First-principles data

amorphous Zn64Sn36 oxide by r²SCAN+rVV10 (remark: a learned potential made the glass) -> density d 6.17 g/cm³
a-Fe0.6Ti0.19B0.14Si0.07 by DFT-r2SCAN (remark: a learned potential made the glass) -> density d 6.51 g/cm³
non-crystalline Se0.95Sn0.05 by r²SCAN+rVV10 (remark: a learned potential made the glass) -> density d 4.28 g/cm³
non-crystalline Zr0.76Al0.24O1.88 by r²SCAN+rVV10 (remark: a learned potential made the glass) -> density d 5.04 g/cm³
amorphous Si55Mg45 oxynitride with 10% N by r²SCAN+rVV10 (remark: a learned potential made the glass) -> volumetric mass density 2.736 g/cm³, Young's modulus 105.635 GPa, average cation coordination number 4.346, bond length averaged over all bonds 1.837 Å, formation energy relative to the pure elements -2.781 eV/atom
non-crystalline InWOx (In:W = 92:8) by r²SCAN+rVV10 (remark: a learned potential made the glass) -> volumetric mass density 7.019 g/cm³, Young's modulus 107.368 GPa, average cation coordination number 5.706, bond length averaged over all bonds 2.143 Å, formation energy relative to the pure elements -1.846 eV/atom
amorphous Ge26Ag7Te43Se24 by r²SCAN+rVV10 (remark: a learned potential made the glass) -> density d 5.43 g/cm³
non-crystalline silicon aluminum lanthanum oxynitride (Al/(Si+Al+La) = 0.26, La/(Si+Al+La) = 0.08, N/(N+O) = 0.56) by r²SCAN+rVV10 (remark: a learned potential made the glass) -> volumetric mass density 3.312 g/cm³, Young's modulus 160.107 GPa, average cation coordination number 4.304, bond length averaged over all bonds 1.861 Å, formation energy relative to the pure elements -1.996 eV/atom
a-Fe0.84Sn0.16 by DFT-r2SCAN (remark: a learned potential made the glass; some cells are partly ordered) -> density d 7.90 g/cm³
amorphous Ge39Sb23S38 by r²SCAN+rVV10 (remark: a learned potential made the glass) -> volumetric mass density 4.375 g/cm³, Young's modulus 35.943 GPa, mean coordination 3.033, bond length averaged over all bonds 2.481 Å, formation energy relative to the pure elements -0.075 eV/atom
non-crystalline Si0.45Y0.39Al0.08Sc0.08O1.72 by a learned potential -> volumetric mass density 3.668 g/cm³, number density 74.612 atoms/nm³, average cation coordination number 5.212
amorphous B52Si48 oxide by r²SCAN+rVV10 (remark: a learned potential made the glass) -> volumetric mass density 2.117 g/cm³, Young's modulus 42.922 GPa, average cation coordination number 3.475, bond length averaged over all bonds 1.506 Å, formation energy relative to the pure elements -2.749 eV/atom